Computed values

crystal  symmetry  case  functional  remark  result
Sc5SnBi4  I4/m, tetragonal  (110) slab, 13.2-Å-thick slab  HSE06  -  average DOS within approximately ±0.2 eV of the Fermi level 0.311 states/eV per atom
MoCr8  I4/mmm, tetragonal  -  r2SCAN  -  volume per atom 12 Å^3/atom
RuCu3O6  R-3, rhombohedral  Mn atom occupying a Ru lattice site (site 1 of 2), 1 of 4 replaced  r2SCAN  -  spin polarization P close to the Fermi level -18.66 %; total spin magnetic moment of the cell 4.981 Bohr magnetons; maximum local spin moment 2.547 Bohr magnetons
Rh3NiB2  C2/m  neutral B vacancy (6-fold site), 36-atom cell, from the pure elements  PET-OMat-S (machine-learned potential)  -  E_form 2.1 eV
Sr2ZnGa3Al4  P-4m2  Cd substituting for Ga (4-fold site), 1 in 12  r2SCAN  -  a 4.368 Å; c-axis lattice parameter 11.08 Å; average distance from the dopant site to its 4 nearest neighbors 2.674 Å; volumetric strain based on volume per atom 0.802 %
BaSrAg2Sb2  P-3m1, trigonal  -  r2SCAN  -  calculated largest eigenvalue gap in the neighborhood of the Fermi level 0.249 eV; calculated gap between the highest occupied and lowest unoccupied levels 0.249 eV
CsZnAs  P-6m2, hexagonal  (11-20) slab, 4.2-Å-thick slab  r²SCAN+SOC  -  electron affinity χ 1.4 eV
Nb3CN2  R32, rhombohedral  -  r²SCAN+SOC  -  average DOS within approximately ±0.4 eV of the Fermi level 0.352 states/eV per atom
Y3Rh2Au3  P-62m  (10-10) surface, 6.2 Å film  MACE-MPA-0 (machine-learned potential)  -  surface energy per unit area 1.3 J/m^2
IrRhAl4  -  (010) film, about 7 Å thick (on the ordered crystal's own axes), with Pt for the outermost Al  r2SCAN  -  work function φ 5.2 eV
Cr2CoGe  F-43m, cubic  -  r2SCAN  doubtful  elastic constant C11 174.3 GPa; elastic constant C12 180.7 GPa; elastic constant C44 98.31 GPa
ZrTiGe4O12  C2, monoclinic  neutral O vacancy (site 2 of 6), 36-atom supercell, referenced to the pure elements  PBEsol  -  E_form 4.2 eV